We ran r²SCAN ΔSCF on the nearest metal to an H on metal at an O vacancy holding one H (charge -1; with two electrons trapped on metals) in amorphous phase of In-Ga-Zn-O with 2:1:2 cation stoichiometry (remark: not checked against measurements; a learned potential made the glass; most sites may ionize in a larger cell; some sites aren't minima in HSE06; some sites include a lasting rearrangement of the glass; most sites are probably less stable than at charge +1) and found that its 1σ of the In 3d CLS (N = 10 sites with In as that atom) is 0.18 eV. When Be at the Ga position adjacent to Ca at the Ga position in β-Ga2O3 (charge 0, on the Ga site with 4 O at 1.84 to 1.87 Å and the Ga site with 6 O at 1.94 to 2.08 Å) is calculated with r2SCAN (remark: such values missed their lab check), the initial-state O 1s core-level binding energy shift relative to the pristine crystal for an atom 1.3 Å from the defect center is 2.01 eV, the initial-state O 1s core-level binding energy shift relative to the pristine crystal for an atom 1.8 Å from the defect center is -0.23 eV, the initial-state O 1s core-level binding energy shift relative to the pristine crystal for an atom 2.4 Å from the defect center is 2.38 eV, the O 1s binding-energy shift from the defect-free crystal in the initial-state approximation (average of 2 atoms 2.6 Å from the defect center) is -0.91 eV, the initial-state O 1s core-level binding energy shift relative to the pristine crystal for an atom 2.8 Å from the defect center is -0.44 eV and the O 1s binding energy shift from the defect-free crystal in the initial-state approximation, for one atom 3.3 Å from the defect centre (lower value of 2 site types at this distance) is -0.55 eV. When a single Ar atom inserted into amorphous TiN (in one cell, at the highest saddle of the easiest endless path, with nearby atoms N 2.36, N 2.37, Ti 2.37, Ti 2.39, Ti 2.48, N 2.55, N 2.60, Ti 2.72 Å away, without zero-point energy) is calculated with PBEsol on rescaled r²SCAN geometries (remark: not checked against measurements; for H in metallic glasses such barriers are mostly above the measured ones; a learned potential made the glass), the activation energy for argon permeation per atom, relative to the gas is 7.06 eV. We ran r2SCAN on Mn_i migration in rhombohedral LaAlO3 (#167) (path: the lowest for long-range travel, charge +2) (remark: rough, as the host's stress is far from linear; a rival form or path lies close; the supercell may bias an open shell's anisotropy; not checked against measurements) and found that its ∂E_m/∂ε_biax in the (001) plane, tensile strain positive is -171 meV/%, its minimum strain derivative of the migration barrier over orientations, uniaxial stress along [100] (tensile strain positive) is -251 meV/% and its upper limit over orientations of the slope of hopping barrier versus tensile strain, uniaxial loading along [100] is 118 meV/%. When La-doped polar orthorhombic HfO2 (Pca2₁) with La on 6.25% of cation sites and charge-compensating vacancies on 1.56% of O sites ((001) film at +1% biaxial strain, one quasi-random Hf30La2O63 cell, uniform polarization reversal with oxygen crossing the cation planes, through Pbcm) is calculated with PBEsol (remark: not checked against measurements), the activation barrier for ferroelectric switching is 157.6 meV per formula unit, the total energy change on polarization reversal with the dopant configuration frozen is 5.7 meV per formula unit and the spontaneous polarization P_s (half the switched charge along c) is 67.6 μC/cm2. When tin-doped InSb (F-43m) with a dopant concentration of 9.0×10²⁰ atoms/cm³ (6.25% of the indium replaced) (periodic array of neutral dopants, at the undoped r2SCAN+rVV10 lattice, no spin-orbit coupling) is calculated with LAK on r²SCAN geometries (remark: the same calculation in HSE06 missed its lab check; the sampled k-points may miss some valleys), the height of the Fermi level above the valence band top is 1.170 eV and the optical band gap widening is 0.894 eV. We ran rev-vdW-DF2 on atomic B on the Si-terminated NiSi2(111) surface (2.0 B atoms/nm², most stable site) and found that its ν_min(B) (lowest of 3 modes, fixed host) is 453 1/cm, its second lowest of the three B normal-mode frequencies in a rigid host is 455 1/cm and its B vibrational frequency (highest of three modes, frozen lattice) is 496 1/cm. When the reaction Ta-N + CH3OH → Ta-OCH3 + H-N of one molecule with one Ta-N bond in amorphous Ta3N5 (at one 1.98 Å bond picked for a low transition state, with the attacked Ta bonded to 5 N, and the leaving N to 3 Ta at angles of 95° and 159° to the bond) is calculated with r²SCAN on r²SCAN+rVV10 geometries (remark: the same calculation in r2SCAN+rVV10 missed its lab check on reaction energies; a learned potential made the glass; the search is unsure in glasses with a metal; the attacked bond doesn't fully break), the product-state energy with the free molecule plus empty glass as the zero of energy (negative = more stable) is 1.12 eV. We ran LDA on r²SCAN+rVV10 geometries on a vacuum-separated ZrO2 (001) slab containing 6 cation planes and constructed from the non-centrosymmetric orthorhombic structure (space group Pca2_1) (polar axis c, 1×2 cell, with 2 × (OH⁻ added on the positive face and H⁺ added on the negative face), doped with 1 Y for Zr and 1 interstitial H per 53 Å² cell, dopants in the middle layers) (remark: not checked against measurements) and found that its doping energy with bixbyite Y2O3 and H2O as reservoirs and monoclinic ZrO2 as product phase is -0.457 eV per Y. When Co(CO)3(NO)* on Co/Si-terminated CoSi(100) precovered with 4.3 I*/nm² (1.17 nm² cell) is calculated with optB88-vdW//rev-vdW-DF2 (remark: the same calculation in rev-vdW-DF2 missed its lab check on clean surfaces; the surface itself rearranges; an adsorbed state may be short-lived), the adsorption energy, with more negative values meaning stronger binding is -1.83 eV. We ran PBEsol on HSE06 geometries on Mg on Si's site next to Mg on Si's site in 4H-SiC (P63mc) (4H polytype, charge -1, spin 3/2, on the hexagonal site of Si and the quasi-cubic site of Si, about C1 symmetry, nucleus: C with 3 Si at 1.82 to 1.84 Å and 1 Mg at 2.10 Å, 3.21 Å from the atom with the most spin) and found that its ¹³C isotropic hyperfine parameter a_iso is 6.51 MHz, its dipolar part of the ¹³C hyperfine interaction, (A∥ − A_iso)/2 is 5.27 MHz and its site spin magnetisation (Voronoi-cell integration) is 0.185 electrons. When gaseous B(NMe2) (name: (dimethylamido)boron) is calculated with binary-encounter-Bethe (BEB) theory on G0W0 levels//ωB97X-D3(BJ) (remark: not checked against measurements), the electron-impact ionisation rate coefficient for Maxwellian electrons at kT = 2 eV is 4.1e-16 m³/s, the electron-impact ionisation rate coefficient for Maxwellian electrons at kT = 3 eV is 2.7e-15 m³/s, the electron-impact ionisation rate coefficient for Maxwellian electrons at kT = 5 eV is 1.5e-14 m³/s and the electron-impact ionisation rate coefficient for Maxwellian electrons at kT = 10 eV is 7.3e-14 m³/s. When a surface Rh atom (bonded to 9 Rh, and to Cl of the adsorbate; level with the adsorbate-free surface's top heavy atom; one of 4 alike) beside the adsorbed product of the step TaCl5 → TaCl4* + Cl* on clean Rh(111) (coverage 1.01 per nm²) is calculated with PBEsol ΔSCF on r²SCAN+rVV10 geometries (remark: its lab check passed, but had no case like this; the product may have lower forms), the binding energy of the Rh 3d5/2 photoemission line (zero at the Fermi level, calibrated using one measured line) is 306.89 eV and the binding energy offset of the rhodium 3d5/2 photoemission peak from the substrate's own peak is -0.33 eV. When the reaction BH3* + F* → BH2* + HF* on Ir(211) precovered with 12.8 F per nm² (1.09 nm² cell) is calculated with harmonic transition-state theory on optB88-vdW//rev-vdW-DF2 (remark: the same calculation in rev-vdW-DF2 missed its lab check on clean surfaces' barriers; the layer rearranges into a higher form than its reference, and a lower one may exist), the lg(k_f/s⁻¹) at 200 °C, site-normalised, unit coverages is 1.5, the lg(k_f/s⁻¹) at 300 °C, site-normalised, unit coverages is 3.6 and the lg(k_f/s⁻¹) at 400 °C, site-normalised, unit coverages is 5.1. We ran HSE06 on r²SCAN geometries on a Ga atom (bonded to 5 O at 1.85 to 2.14 Å) in amorphous In-Ga-Zn oxide (In:Ga:Zn = 2:3:1) (defect-free, quenched sample 3) (remark: such values missed their lab check; a learned potential made the glass) and found that its nuclear quadrupole coupling constant C_Q of ⁷¹Ga is -15.0 MHz. We ran r²SCAN+rVV10 on Ti-doped polar orthorhombic Hf0.5Zr0.5O2 (Pca2₁) with Ti on 12.5% of cation sites ((111) film at -2% biaxial strain, one quasi-random Hf14Zr14Ti4O64 cell, uniform polarization reversal with oxygen crossing the cation planes, through Pbcm) and found that its cell volume per cation at the saddle point is 31.65 Å^3 and its calculated E_g (at the transition state) is 3.5 eV. When a Ga atom (bonded to 4 O; 3.57 Å from the defect) at an O vacancy (charge +2; the missing O was bonded to 2 Ga and 1 Zn; nearest metals Ga at 1.9 Å, Ga at 2.2 Å, Zn at 2.5 Å, Ga at 3.4 Å and Ga at 3.5 Å) in gallium zinc oxide (amorphous, 2 Ga per 1 Zn) is calculated with r2SCAN (remark: not checked against measurements; a learned potential made the glass; without the cell's charged background, about 0.2 eV higher per unit of positive charge; with the core hole its sign may differ), the initial-state contribution to the Ga 1s binding energy shift from the average over Ga atoms in the defect-free film is -0.58 eV and the initial-state contribution to the Ga 1s binding energy shift, referenced to the same atom with no defect present is -0.23 eV. We ran r²SCAN molecular dynamics on one impact of a neutral 25 eV N atom on bare Si(100)-p(2×2) surface with asymmetric dimers (incident along the normal, on a line that passes 1.79 Å from Si at the top and 0.84 Å from Si 1.4 Å below the top, slab at 0 K) (remark: one trajectory, not a mean) and found that its maximum depth d_max of N below the topmost host atom (negative above it) is 3.73 Å, its minimum projectile–Si separation during the impact is 1.18 Å and its maximum Si recoil energy in the slab is 11.00 eV. We ran PBEsol on r²SCAN geometries on interstitial Ti in a-SiOₓ with stoichiometry parameter x = 1.5 (Fermi level at mid-gap) (remark: not checked against measurements; the glass is a bond-switching model; charge or spin leaves the guest in some cells) and found that its energetically favoured charge state is 1 e. When the C-H pair (interstitial C and interstitial H) in RuAl (Pm-3m) (CsCl type structure, 108-site supercell, 3.72 Å apart, sharing no host neighbours, C beside 2 Al and 4 Ru, H beside 2 Ru and 2 Al) is calculated with RPBE on rescaled r²SCAN geometries (remark: not checked against measurements), the binding energy of the complex (positive if association is favoured) is 0.010 eV. We ran RPBE//r²SCAN+rVV10 on α-quartz SiO2(0001) with 9.7 geminal silanols per nm², after replacing 6.3 OH per nm² by Cl (1.44 nm² cell) (remark: a rebuilt layer, which a real surface needn't reach) and found that its surface-modification-induced change in vacuum level relative to the electrostatic potential at the slab center is 0.36 eV. When a Si dangling bond (backed by three Si, a centre of the Pb family) with added O near the interface of SiO2 on Si0.75Ge0.25(110) strained to Si (0.8 Å into the Si0.75Ge0.25 from interface 2) is calculated with HSE06 (remark: one site in one model; the passivant also bonds to other atoms), the net magnetic moment (spin only) in charge state -1 is 0.00 Bohr magnetons, the shortest bond distance from the O atom, to a neighbouring Si, charge state -1 is 1.607 Å and the net atomic charge on the O atom from IAO population analysis, charge state -1 is -0.91 e. When a Ga dangling bond (backed by three N) near the interface of SiO2 on the polar faces of Al0.25Ga0.75N (0.6 Å into the Al0.25Ga0.75N from interface 1, the metal face, (0001), of Al0.25Ga0.75N against SiO2, total charge 0, reaction: among the atoms of Ga• + HCl, a step that breaks Ga-Cl, Ga-H, Ga-O and Cl-H and forms Al-Cl and O-H) is calculated with LC-ωPBE (remark: one path at one site in one model; not checked against measurements), the initial-state energy relative to the isolated neutral dangling bond and gas-phase HCl is -0.25 eV and the energy of the final state with respect to the neutral dangling bond plus free HCl is -1.15 eV. When the gas-phase conversion of PtF6 to PtClF5 via protonolysis by HCl with release of HF is calculated with PW6B95-D3(BJ)//ωB97X-D3(BJ) (remark: the same calculation in ωB97M-V missed its lab check on activation energies; strong spin-orbit coupling is left out), the enthalpy of the transition state at 298 K relative to the separated reactants for step 1 of 2 on the triplet pathway is -19.3 kJ mol⁻¹. We ran r²SCAN+rVV10 on a shorted capacitor of polar (Pca21) Hf0.5Zr0.5O2 (001) between W(110) electrodes (8 cation planes thick, ordered alloy, bcc W strained to fit the film, single domain, polarization counted from cubic fluorite, with Sn in place of all the outermost cations at its top interface, polarized away from the top interface, at the interface that the polarization points toward) (remark: not checked against measurements; an interface reacted) and found that its surface density of contacts between the film's O and the electrode's W is 8.8 per nm², its minimum O(film)–W(electrode) interatomic distance d_min is 2.01 Å, its interatomic distance averaged over O(film)···W(electrode) contacts is 2.08 Å, its surface density of contacts between the film's Zr and the electrode's W is 15.1 per nm², its minimum Zr(film)–W(electrode) interatomic distance d_min is 2.84 Å and its interatomic distance averaged over Zr(film)···W(electrode) contacts is 3.27 Å. We ran ωB97X-D3(BJ) on the product complex of the gas-phase abstraction Rh(EtCp)(CO)2 + O → Rh(cyclo[C(CH2CH2)CHCHCHCH])(CO)2 + OH (triplet) and found that its scissile C–H bond distance is 4.19 Å, its C-H Mayer bond order (bond broken by the reaction) is 0.00, its r(O–H) for the bond made in the reaction is 0.97 Å and its O-H MBO (bond formed on reaction) is 0.97. We ran r²SCAN+rVV10 on a vacuum-separated Hf0.5Zr0.5O2 (101) slab containing 4 cation planes and constructed from the non-centrosymmetric orthorhombic structure (space group Pca2_1) (polar axis c, Hf and Zr in alternate planes, with 1 × (OH⁻ added on the positive face and H⁺ added on the negative face) per 37 Å² cell) (remark: not checked against measurements; sensitive to the arrangement of H) and found that its ΔE_vac (P+ surface minus P− surface) is -0.17 eV. We ran r²SCAN with HSE06 band edges on P in an interstitial position in B4C (#8) (in the growth that favours it most, with chemical potentials relative to the elements of -1.33 eV for P) (remark: a lower state may be missing; an unsure finite-size correction; not checked against measurements) and found that its formation energy at the VBM for charge state +5 is 6.21 eV and its formation energy at the VBM for charge state +4 is 6.05 eV. We ran PBEsol on the band of the Mo-O stretch of O bonded to Mo (one mode per cell) at the reacting site after the step O-H* + MoO2Cl2 → O-MoO2Cl* + HCl on hydroxylated m-ZrO2(001) (7.5 μ-OH per nm²) (1.1 nm² cell) (remark: the product may have lower forms) and found that its avg. bond length (stretching bonds) is 1.695 Å. When gaseous BMe(OiPr) (name: isopropoxo(methyl)boron) is calculated with G0W0@ωB97X-D3(BJ)//ωB97X-D3(BJ) (remark: not checked against measurements), the binding energy of the occupied level numbered 1 from the HOMO, degenerate sets counted once is 7.4 eV, the binding energy of the occupied level numbered 2 from the HOMO, degenerate sets counted once is 11.6 eV, the binding energy of the occupied level numbered 3 from the HOMO, degenerate sets counted once is 12.0 eV, the binding energy of the occupied level numbered 4 from the HOMO, degenerate sets counted once is 12.6 eV, the binding energy of the occupied level numbered 5 from the HOMO, degenerate sets counted once is 13.1 eV and the binding energy of the occupied level numbered 6 from the HOMO, degenerate sets counted once is 13.2 eV. When the second intermediate in the aqueous cleavage of the Si-N bond of Si(NH2)2-NH in the ring Si(NH2)2NH(SiH2NH)3 (a cluster model of silicon nitride) by water (3 further explicit waters, in pure water, associative path; at this point: adduct) is calculated with B3LYP-D4/C-PCM, the Si(central)–N(leaving) bond length is 1.979 Å, the new Si–O bond length is 1.654 Å and the bond angle between the newly attached and departing groups is 93 deg. We ran r²SCAN+rVV10 on a Cl atom (in Cl3Ti; bonded to Ti) of the adsorbed product of the step TiCl4 → TiCl3* + Cl* on bare r-TiO2(110) (rutile phase) (coverage 0.87 per nm²) (remark: the product may have lower forms) and found that its internuclear distance of the chlorine-titanium bond is 2.18 Å and its height relative to the topmost heavy atom of the surface before adsorption is 2.9 Å.